| crystal | symmetry | system | method | minimum C-Al distance [Å] | C offset from the closest perfect-lattice Pt position (a vacancy) [Å] |
|---|---|---|---|---|---|
| cubic PtAl2 (platinum dialuminide) | Fm-3m | C_i defect, most stable site, C replaces Pt and kicks it off its lattice site, C bonded to 5 Al, displaced Pt off-lattice | r²SCAN | 2.07 | 0.68 |